{"formula": "Mg5IrPd4(110) slab", "sg": "P4/mmm", "case": "9.0 Å thick", "xc": "HSE06", "remark": "doubtful: it includes the strain energy of another functional's geometry", "E_surf [J/m2]": 1.36}
{"formula": "ScAu2Si(110) slab", "sg": "Cmcm", "case": "11.1 Å thick", "xc": "GGA-PBEsol", "near-Fermi-level density of states (DOS, window half-width ≈ 0.2 eV) [states/eV per atom]": 0.522}